Calculated properties

At the RPBE//r2SCAN+rVV10 level, the reaction HBr(g) → HBr(surface, split or whole) on initially bare m-HfO2(-111) after adsorption of 3.1 HBr/nm² (cell area 1.31 nm²) (remark: not checked against measurements; a rebuilt layer, which a real surface needn't reach) shows an avg. reaction energy, zero to current coverage of -1.11 eV and an avg. reaction energy, initial coverage 1.5 nm⁻², final coverage as stated of -0.97 eV.
According to RPBE//r2SCAN+rVV10, the reaction N(g) → N(surface) on clean Cu(111) surface after uptake of 13.7 N atoms/nm² (cell area 0.66 nm²) (remark: r2SCAN+rVV10 missed its lab check; a rebuilt layer, which a real surface needn't reach) has an avg. reaction energy, zero to current coverage of -3.54 eV.
According to RPBE//r2SCAN+rVV10, the reaction H2S(g) → S(surface) + H2(g) on initially bare Al(111), after adsorbing 4.8 S per nm² (0.83 nm² cell) (remark: r2SCAN+rVV10 missed its lab check) has an avg. reaction energy, zero to current coverage of -1.32 eV.
At the rev-vdW-DF2//r2SCAN+rVV10 level, the reaction 1/2 H2(g) → H(surface) on Si(111) bearing one H per top Si atom, following adsorption of 6.9 H per nm² (cell area 1.15 nm²) (remark: r2SCAN+rVV10 missed its lab check on metals; a rebuilt layer, which a real surface needn't reach) shows an avg. reaction energy, zero to current coverage of 0.14 eV and an avg. reaction energy, initial coverage 5.2 nm⁻², final coverage as stated of 0.24 eV.
At the rev-vdW-DF2//r2SCAN+rVV10 level, the reaction HF(g) → HF(surface, split or whole) on initially bare AlN(10-10), after adsorbing 4.3 HF per nm² (0.93 nm² cell) (remark: not checked against measurements) shows an avg. reaction energy, zero to current coverage of -3.54 eV and an avg. reaction energy, initial coverage 3.2 nm⁻², final coverage as stated of -3.67 eV.
According to r2SCAN+rVV10, the reaction HF(g) → HF(surface, split or whole) on hydroxylated anatase TiO2(001), with 4.7 terminal OH per nm², after adsorbing 0.8 HF per nm² (1.28 nm² cell) (remark: not checked against measurements; a rebuilt layer, which a real surface needn't reach) has an avg. reaction energy, zero to current coverage of -1.30 eV.
According to RPBE//r2SCAN+rVV10, the reaction OH(surface) + 1/2 Cl2(g) → Cl(surface) + 1/2 O2(g) + 1/2 H2(g) on α-quartz SiO2(0001) with 9.7 geminal silanols per nm², after replacing 6.3 OH per nm² by Cl (1.44 nm² cell) (remark: not checked against measurements) has an avg. reaction energy, zero to current coverage of 1.88 eV.
At the rev-vdW-DF2//r2SCAN+rVV10 level, the reaction N(surface) + 3/2 F2(g) → 3 F(surface) + 1/2 N2(g) on (0001) surface of β-Si3N4 at initial F and NH coverages of 6.0 and 6.0 nm⁻², respectively, after substitution of 3 F for each of 2.0 N atoms per nm² (cell area 1.50 nm²) (remark: not checked against measurements; a rebuilt layer, which a real surface needn't reach) shows an avg. reaction energy, zero to current coverage of -9.59 eV.